{"compound": "NaO2Cl", "space_group": "C2/c", "method": "PBEsol+D3(BJ)", "volume [Å³ per atom]": 14.2}
{"compound": "SrCaSb", "space_group": "I4/mmm", "system": "at 6 GPa", "method": "r2SCAN", "remark": "without LO-TO splitting", "highest zone-center phonon frequency [cm⁻¹]": 240}